- titanium tungsten nitride TiW₃N₄ [Imm2, #44], neutral N vacancy (next to 2 Ti and 4 W), relative to the pure elements, supercell of 32 atoms: PET-OMat-S (machine-learned potential) formation energy 2.0 eV
- La2Sc2In2O [I4/mmm]: HSE06 (remark: doubtful: the average over energy may be far from the value at the Fermi level itself, and can even change the other way) density of electronic states g(E) within roughly 0.4 eV on either side of the Fermi level 0.345 states/eV per atom